{"compound": "half-Heusler TiRhSb", "space_group": "F-43m", "system": "(110) surface, 4.3 Å film", "method": "PBEsol", "EA [eV]": 4.16}
{"compound": "Pb4Sn2S3Te3", "space_group": "P3m1", "system": "neutral Sn vacancy (next to 6 Te), 48-atom cell, from the pure elements", "method": "r2SCAN", "remark": "doubtful", "formation energy E_f [eV]": 0.87}